Fe5Co3PtNi [P4mm]; MACE-MPA-0 (machine-learned potential) (remark: doubtful: it relaxed to a cell whose proportions differ from the given one's by over 8%); Voigt–Reuss–Hill shear modulus: 61.54 GPa; VRH-averaged elastic modulus E: 166.8 GPa; elastic stiffness coefficient c11: 240.8 GPa; elastic stiffness coefficient c12: 146.2 GPa; elastic stiffness coefficient c13: 186.9 GPa; elastic stiffness coefficient c33: 216.0 GPa
W-Cr compound WCr₁₀ [C2/m]; PET-OMat-S (machine-learned potential); Voigt–Reuss–Hill shear modulus: 115.2 GPa; VRH-averaged elastic modulus E: 292.4 GPa; Poisson's ratio (Voigt–Reuss–Hill average): 0.269; polycrystalline longitudinal elastic wave velocity vl: 6.430 km/s; polycrystalline shear wave velocity: 3.615 km/s; elastic Debye temperature θD: 522.3 K
Ti-Ru-Ag compound Ti₈Ru₃Ag [P4/mmm]; PET-OMat-S (machine-learned potential); Voigt–Reuss–Hill shear modulus: 67.87 GPa; VRH-averaged elastic modulus E: 175.2 GPa; elastic stiffness coefficient c11: 261.8 GPa; elastic stiffness coefficient c12: 77.70 GPa; elastic stiffness coefficient c13: 96.80 GPa; elastic stiffness coefficient c33: 195.3 GPa
SnMnO₄ (tin manganese oxide) [P2₁/c]; MACE-MPA-0 (machine-learned potential); Voigt–Reuss–Hill shear modulus: 85.79 GPa; VRH-averaged elastic modulus E: 218.0 GPa; Poisson's ratio (Voigt–Reuss–Hill average): 0.271; polycrystalline longitudinal elastic wave velocity vl: 6.804 km/s; polycrystalline shear wave velocity: 3.816 km/s; elastic Debye temperature θD: 565.7 K
Cu-Ag compound Cu₃Ag [P6₃/mmc]; MACE-MPA-0 (machine-learned potential); Voigt–Reuss–Hill shear modulus: 32.87 GPa; VRH-averaged elastic modulus E: 90.01 GPa; elastic stiffness coefficient c11: 161.4 GPa; elastic stiffness coefficient c12: 106.6 GPa; elastic stiffness coefficient c13: 75.99 GPa; elastic stiffness coefficient c33: 193.6 GPa
Sr₂Cu₂Cr₂TeS₅ [Pm]; r2SCAN; Voigt–Reuss–Hill shear modulus: 33.75 GPa; VRH-averaged elastic modulus E: 85.54 GPa; maximum spin magnetic moment on a single atom: 3.022 Bohr magnetons; Poisson's ratio (Voigt–Reuss–Hill average): 0.267; polycrystalline longitudinal elastic wave velocity vl: 4.789 km/s; polycrystalline shear wave velocity: 2.698 km/s
Mg2CdZnSe4 [Cm]; PET-MAD-S 1.6 (machine-learned potential); Voigt–Reuss–Hill shear modulus: 19.44 GPa; VRH-averaged elastic modulus E: 51.70 GPa; Poisson's ratio (Voigt–Reuss–Hill average): 0.330; polycrystalline longitudinal elastic wave velocity vl: 4.199 km/s; polycrystalline shear wave velocity: 2.117 km/s; elastic Debye temperature θD: 238.7 K
Mg-Sc-Co compound Mg₂Sc₂Co [I4/mmm]; PET-OMat-S (machine-learned potential); Voigt–Reuss–Hill shear modulus: 30.52 GPa; VRH-averaged elastic modulus E: 76.63 GPa; elastic stiffness coefficient c11: 113.7 GPa; elastic stiffness coefficient c12: 20.78 GPa; elastic stiffness coefficient c13: 38.44 GPa; elastic stiffness coefficient c33: 60.33 GPa
BaSBr [Immm]; PET-OMAD-S (machine-learned potential); Voigt–Reuss–Hill shear modulus: 8.08 GPa; VRH-averaged elastic modulus E: 21.75 GPa; Poisson's ratio (Voigt–Reuss–Hill average): 0.346; polycrystalline longitudinal elastic wave velocity vl: 2.916 km/s; polycrystalline shear wave velocity: 1.413 km/s; elastic Debye temperature θD: 145.8 K
Fe-Ni compound FeNi₇ [P-6m2]; PBEsol; Voigt–Reuss–Hill shear modulus: 93.90 GPa; VRH-averaged elastic modulus E: 247.5 GPa; elastic stiffness coefficient c11: 373.1 GPa; elastic stiffness coefficient c12: 168.0 GPa; elastic stiffness coefficient c13: 137.2 GPa; elastic stiffness coefficient c33: 406.0 GPa
Ba2GaSbO6 [Fm-3m]; PET-MAD-S 1.6 (machine-learned potential); Voigt–Reuss–Hill shear modulus: 94.30 GPa; VRH-averaged elastic modulus E: 235.2 GPa; elastic stiffness coefficient c11: 241.8 GPa; elastic stiffness coefficient c12: 111.2 GPa; elastic stiffness coefficient c44: 120.6 GPa; Poisson's ratio (Voigt–Reuss–Hill average): 0.247
CuHfN₂ (copper hafnium nitride) [I4₁/amd]; PET-MAD-S 1.6 (machine-learned potential); Voigt–Reuss–Hill shear modulus: 96.87 GPa; VRH-averaged elastic modulus E: 250.5 GPa; elastic stiffness coefficient c11: 477.0 GPa; elastic stiffness coefficient c12: 181.9 GPa; elastic stiffness coefficient c13: 140.8 GPa; elastic stiffness coefficient c33: 181.7 GPa